Computed values

When a Ga atom (with a share of the trapped electrons; neighbours O at 1.86, 1.87 and 1.95 Å; nearest metal Zn at 2.64 Å; 1.52 Å from the defect) at an O vacancy (charge 0; the missing O was bonded to 1 In, 2 Ga and 1 Zn; nearest metals Ga at 1.5 Å, Zn at 1.7 Å, Ga at 2.4 Å, In at 2.5 Å and In at 3.5 Å) in a-InGaZnO4 cooled at a rate of 270 × 10¹² K/s is calculated with HSE06 on r²SCAN geometries (remark: such values missed their lab check; a learned potential made the glass), the ⁷¹Ga C_Q is 17.7 MHz and the EFG asymmetry parameter η is 0.20.